Q: What does DFT (PBE) give for the TaNbAsP(100) surface (Imm2, #44) (slab thickness = 10.2 Å)?
A: The density of states within about 0.2 eV of the Fermi level is 0.492 states/eV per atom.